We ran r2SCAN on HSE06 geometries on Mn on Ga's site next to Si on Ga's site in wurtzite GaN [P63mc] (charge 0, spin 5/2, about Cs symmetry, nucleus: N with 3 Ga at 1.90 to 1.91 Å and 1 Mn at 2.07 Å, 2.07 Å from the atom with the most spin, mean of 2 alike) (remark: in a test radical the isotropic part was over 25% off the all-electron value) and found that its isotropic ¹⁴N hyperfine coupling a is 2.27 MHz and its axial ¹⁴N hyperfine coupling b (A∥ = a + 2b) is 0.39 MHz.